Simulation summary

LAK on r²SCAN geometries predicts that an In atom (bonded to 7 O; 3.60 Å from the defect) at an O vacancy holding one H (charge +1; as H on metal; the missing O was bonded to 3 In; nearest metals In at 1.9 Å, In at 2.0 Å, In at 2.9 Å, In at 3.6 Å and In at 3.7 Å) in amorphous In2O3 (remark: such values missed their lab check, which had only other elements; a learned potential made the glass) has a ¹¹⁵In NQCC (C_Q) of 127 MHz.
r²SCAN+rVV10 predicts that the reaction Sn* + F* + H2(g) → SnH* + HF(g) at a top Sn atom (originally bonded to 6 F) on (001) SnF4 surface (in-plane supercell area: 1.65 nm2) (remark: not checked against measurements; a state may be metastable) has a ΔE of ligand uptake of 0.20 eV.
ωB97M-V//r²SCAN+rVV10 gives OH adsorbed on a free monolayer of MoS2, with one top S in 16 missing (coverage 0.72 per nm², intact) (remark: not checked against measurements) an adsorption energy, negative when adsorption is favourable of -4.25 eV.
hybrid DFT (HSE06) gives interstitial Pt in α-SnO (space group P4/nmm) a r_min(Pt–Sn), charge state q = 0 of 2.48 Å.
DFT (r2SCAN) gives an O atom (bonded to 3 Ga; to 2 Ga without the defect; 3.22 Å from the defect) at interstitial H (charge -1; as H on metal; nearest metals Ga at 1.7 Å, Ga at 1.8 Å, Ga at 3.2 Å, Ga at 3.3 Å and Ga at 3.6 Å) in amorphous Ga-Zn-O with Ga:Zn = 2:1 (remark: not checked against measurements; a learned potential made the glass; usually not the lowest form at this charge; includes a lasting rearrangement of the glass; without the cell's charged background, about 0.2 eV higher per unit of positive charge; with the core hole its sign may differ) an O 1s binding energy shift in the initial-state approximation, relative to the O mean in the pristine film of -0.16 eV and a change in the atom's initial-state O 1s binding energy on introducing the defect of 0.09 eV.
B3LYP-D4/C-PCM predicts that the GaAs model cluster Ga(OH)2(H2O)-AsH2 at the second intermediate of its gallium–arsenic bond cleavage by H3PO4 in aqueous medium (no further explicit waters, etchant at 1 mol/L, a path on which the metal first binds the new group; at this point: with the bond whole and a new group other than water on the metal) has an interatomic distance r(Ga-As) for the bond to the departing group of 2.452 Å.
rev-vdW-DF2//r²SCAN+rVV10 gives the reaction O-H* + WF6 → O-WF5* + HF at a full inhibitor layer of acetic acid (bound by AcOH + OH* → C2H3O2* + H2O; 3.4 per nm²), less one molecule per cell, on amorphous SiO2 with 4.1 OH/nm² (1.45 nm² periodic slab model) (remark: not checked against measurements; one patch of a glass that a learned potential made; the slab has a lower form) an ETS relative to the separated reactants of 0.62 eV, an activation energy from the adsorbed state of 0.87 eV, a transition-state energy difference between the inhibited and uninhibited surfaces (inhibited − uninhibited, each at its best site) of 0.42 eV, a reaction energy before product desorption, relative to the separated reactants of -0.38 eV and an overall reaction energy, separated reactants to separated products of 0.03 eV.
r²SCAN+rVV10 gives the 6-cation-layer brookite TiO2(100) slab in vacuum (Miller indices referred to a 9.2 × 5.4 × 5.1 Å cell, 1 NH3 adsorbed per 28 Å² surface cell on each side) (remark: not checked against measurements) an effective coordination number in cation layer 1 from the surface, averaged over both faces of 4.9, an effective coordination number in cation layer 2 from the surface, averaged over both faces of 5.9 and an effective coordination number in cation layer 3 from the surface, averaged over both faces of 5.8.
DFT-PBEsol predicts that an isolated Ge adatom on H-covered Si(111) (H bound 1:1 to the top-layer Si atoms) (remark: not checked against measurements; it has partly or wholly broken a bond of the surface) has an adsorption energy relative to the free atom (negative = bound) of -2.307 eV.
RPBE//r²SCAN+rVV10 predicts that the removal of one surface atom as CO2(g) on 4H-SiC(0001), with one H on each top Si atom, after adsorbing 6.1 O per nm² (in-plane supercell area: 0.98 nm2) (remark: not checked against measurements; a rebuilt layer, which a real surface needn't reach; an upper bound; on the hexagonally stacked one of this polytype's two terraces; this coverage is unstable against its neighbours, or a lower structure was missed) has a ΔE_removal at the most favorable site found, with any ligands drawn from the surface of 5.65 eV.
LC-ωPBE-D3(BJ)/SMD//B3LYP-D4 gives the aqueous cleavage of the Si-O bond of Si(OSi(OH)3)(OH)2-OSi(OH)3 (a cluster model of SiO2) by HF2⁻ (3 further explicit waters, etchant at 1 mol/L, associative path) (remark: this method missed its lab check) a ΔG‡ at 25 °C (maximum rise in G from the reactants or any prior minimum) of 45.9 kJ/mol and a log10 of the Eyring rate constant per bond (s⁻¹) at 25 °C and 1 M etchant of 4.7.
r²SCAN-D4//ωB97X-D3(BJ) predicts that gaseous CuI (name: copper monoiodide) (remark: not checked against measurements; includes a large, rough spin-orbit shift) has an adiabatic ionization potential of 8.75 eV.
r²SCAN+rVV10//rev-vdW-DF2 gives the reaction TiI4* + SiH3* → TiI3* + SiH3I* on Si-terminated TiSi(210) (axes b < c < a) (remark: this method puts whole depositions too far uphill) a surface reaction energy ΔE, each adsorbate in its own cell of -0.15 eV.
harmonic transition-state theory on optB88-vdW//rev-vdW-DF2 predicts that CCHCC* dissociation into CCHC* and C* on Rh(211) (remark: the same calculation in rev-vdW-DF2 missed its lab check on barriers) has a log10(k1/s⁻¹), forward step, T = 200 °C of 3.4, a log10(k1/s⁻¹), forward step, T = 300 °C of 5.2, a log10(k1/s⁻¹), forward step, T = 400 °C of 6.4 and a 300 °C reverse rate constant per site at unit coverages, log10(k/s⁻¹) of 0.1.
HSE06 on r²SCAN geometries gives a Zn atom (bonded to 4 O at 1.92 to 2.13 Å) in amorphous Ga-Zn oxide (Ga:Zn = 1:2) (defect-free, quenched sample 1) (remark: such values missed their lab check; a learned potential made the glass) a C_Q(⁶⁷Zn) of 23.6 MHz.
HSE06 on r²SCAN geometries predicts that a Zn atom (bonded to 4 O at 1.94 to 1.99 Å) in amorphous InGaZnO4 (a-InGaZnO4) (defect-free quenched configuration #7) (remark: such values missed their lab check; a learned potential made the glass) has a C_Q(⁶⁷Zn) of 17.7 MHz.